Calculated properties

With PBEsol + transition-state theory with r2SCAN vibrations, we obtain for the Mo vacancy on Si-terminated C11b MoSi2(112) (top atoms shifted to the lowest form found in the cut's own cell) (remark: the same calculation in r2SCAN missed its lab check on pure metals' adatoms; its lowest form is Si vacancy plus Mo vacancy plus Si adatom; a lower path may exist; a lower form of the defect may exist; may depend on the cell's size; this form of the face wouldn't be stable in equilibrium; may not be converged with the cell's size) a log10 of the surface mass-transport diffusivity δD (cm³/s) at 100 °C across [11$\bar{1}$], stoichiometric crystal of -85.0, a log10 of the surface mass-transport diffusivity δD (cm³/s) at 300 °C across [11$\bar{1}$], stoichiometric crystal of -57.8 and a log10 of the surface mass-transport diffusivity δD (cm³/s) at 400 °C across [11$\bar{1}$], stoichiometric crystal of -50.3. Calculations on a surface Si vacancy on Si-terminated WSi$_{2}$(112) (C11b phase) (top atoms rearranged into the most stable geometry found in the bulk-terminated surface cell) with RPBE + transition-state theory with r2SCAN vibrations (remark: the same calculation in r2SCAN missed its lab check on pure metals' adatoms; may depend on the cell's size; this form of the face wouldn't be stable in equilibrium; may not be converged with the cell's size) yield a lg(δD) for surface mass transport parallel to [11$\bar{1}$], δD in cm³/s, T = 100 °C, stoichiometric crystal of -32.5, a lg(δD) for surface mass transport parallel to [11$\bar{1}$], δD in cm³/s, T = 300 °C, stoichiometric crystal of -24.4 and a lg(δD) for surface mass transport parallel to [11$\bar{1}$], δD in cm³/s, T = 400 °C, stoichiometric crystal of -22.2.